formula & symmetry & case & theory & result \\
\hline
In2GeTe(211) surface & I-42d & - & r2SCAN & specific surface energy 0.50 J/m^2 \\
BaMn2O4(010) surface & P21/m & - & r2SCAN & specific surface energy 0.38 J/m^2 \\
gamma-triphosphorus pentanitride & - & - & HSE06 & computed smallest valence-to-conduction band separation at the same k-point 4.82 eV \\
AgAl3As2Te2 & P-4m2 & carriers: electrons & HSE06 with spin-orbit coupling where it matters, over all directions & electron effective mass 0.41 m0 \\
Na3MoN3 & Cc & - & r2SCAN & formation energy from the elements -0.55 eV atom⁻¹ \\
LaHTe & P-6m2 & - & HSE06 & computed VBM–CBM gap 2.46 eV \\
Ag2CdGeTe4 & I-4 & - & r2SCAN & formation energy from the elements -0.21 eV atom⁻¹ \\
Na2CdTeS & P3m1 & - & r2SCAN & phononic thermal conductivity κ_ph parallel to the crystallographic a axis at 300 K from the BTE at the r2SCAN level 1.17 W m⁻¹ K⁻¹; component of the lattice thermal conductivity tensor along b at 300 K (DFT-r2SCAN, BTE) 1.17 W m⁻¹ K⁻¹; lattice thermal conductivity κ_L in the c direction at 300 K from the phonon BTE with the r2SCAN functional 0.63 W m⁻¹ K⁻¹; phonon mean free path at 50% cumulative lattice thermal conductivity at 300 K (BTE, r2SCAN) 10.2 nm; direction-averaged phonon thermal conductivity of the isotopically pure crystal at 300 K from the Boltzmann transport equation with r2SCAN 0.99 W m⁻¹ K⁻¹; relative weight of four-phonon processes in the scattering of heat-conducting phonons at 300 K (r2SCAN Boltzmann transport) 14.1 % \\